Task: estimate the r2SCAN meta-GGA result for the (110) surface of Bi3SbO7 (space group P-1).
Answer: valence band maximum below the vacuum level 4.97 eV

Task: estimate the r2SCAN meta-GGA result for Li2SrSnSe4 (space group I-42m).
Answer: magnetic moment per atom 0.00 μB per atom

Q: What does r²SCAN+rVV10 give for the (103) surface plane of AgCuI2 (space group I-42d)?
A: The surface energy γ is 0.26 J/m^2.

Q: What does r²SCAN+rVV10 give for MgHgSi2As4 (space group I-4)?
A: The shear modulus G is 33 GPa and the E-modulus is 86 GPa.

Q: What does r2SCAN meta-GGA give for Cu2MgSiTeSe3 (space group Cm)?
A: The formation energy from the elements is -0.55 eV per atom.

Q: What does the RPA on a second structure type (on r²SCAN's orbitals) give for YN (space group P63/mmc)?
A: The random phase approximation (RPA) energy difference, rocksalt (RS) minus this structure is -132 meV/atom.

Q: What does r²SCAN+rVV10 give for Y2SiSe (space group I41/amd)?
A: The mass density is 4.84 g/cm^3, the energy relative to competing phases is 17 meV/atom, the E_coh per atom is 5.60 eV per atom and the Fermi-level density of states is 0.14 per eV per atom.

Task: estimate the the RPA on formation and cohesion (on r²SCAN's orbitals) result for YCu4In (space group F-43m) (remark: from fcc In).
Answer: RPA formation energy -0.322 eV per atom

Q: What does r2SCAN meta-GGA give for Sc2Zr (space group C2/m) (remark: the magnetic order is undecided)?
A: The magnetic moment per atom is 0.20 μB per atom.

Q: What does the RPA on the volume (on r²SCAN's orbitals) give for Mg2SnF6 (space group P-31m)?
A: The volume in the random-phase approximation is 13.56 Å3/atom.

Task: estimate the r²SCAN+DMFT at 600 K, paramagnetic result for Zn3CrN4 (space group Pmn21).
Answer: instantaneous local moment (DFT+DMFT) 1.735 μB, long-time local moment from DMFT 0.00 μB and computed paramagnetic-phase band gap from dynamical mean-field theory 1.5 eV

Task: estimate the r²SCAN+DMFT at 600 K, paramagnetic result for MnNbF6 (space group Fm-3m).
Answer: largest DMFT instantaneous local moment m_inst along the spin quantisation axis 4.93 μB, largest screened local moment along one axis from paramagnetic DMFT 4.92 μB and Eg (DMFT, paramagnetic) 1.21 eV